rev-vdW-DF2 gives Mo₂PtSe₆ in No. 12 a heat of formation of -0.47 eV atom⁻¹. MACE-MPA-0 (machine-learned potential) predicts that ZrVMoN₃ in No. 107 has a heat of formation of -0.99 eV atom⁻¹. DFT-PBEsol gives Au₆SnBi in No. 25 a heat of formation of -0.03 eV atom⁻¹. hybrid DFT (HSE06) predicts that Sn2Ge13Si in P3m1 (remark: doubtful: it includes the strain energy of another functional's geometry) has a heat of formation of 0.05 eV atom⁻¹. r2SCAN+rVV10 predicts that Sn₂Pt₂S₃Se₅ in No. 6 has a heat of formation of -0.45 eV atom⁻¹. DFT-PBEsol gives Ni2Ag6In in Immm a heat of formation of 0.10 eV atom⁻¹. PET-OMAD-S (machine-learned potential) predicts that YRuZn₄ in No. 216 has a heat of formation of -0.31 eV atom⁻¹. DFT (LDA) gives BaMgSi in No. 194 (remark: doubtful: it includes the strain energy of another functional's geometry) a heat of formation of -0.33 eV atom⁻¹. BEEF-vdW gives CoTi2S4 in C2/m a heat of formation of -1.16 eV atom⁻¹. rVV10 predicts that OsS₂Br₁₂ in No. 12 has a heat of formation of -0.38 eV atom⁻¹. DFT-PBEsol gives VMoNi₁₂In₂ in No. 139 a heat of formation of -0.16 eV atom⁻¹. r2SCAN+rVV10 gives ordered AlP₀.₅Sb₀.₅ in No. 26 (remark: doubtful: it includes the strain energy of another functional's geometry) a heat of formation of -0.42 eV atom⁻¹.